Calculated properties

free-standing wz-AlN(10-10) (bulk space group P6_3mc, thickness of 6 cation layers), 2×1 cell, with 1 H2O taken up on each face per 31 Å² cell | LDA on r²SCAN+rVV10 geometries (remark: not checked against measurements) | ΔE vs. bulk WZ (P63mc) + free H2O at 0 K 69.0 meV per cation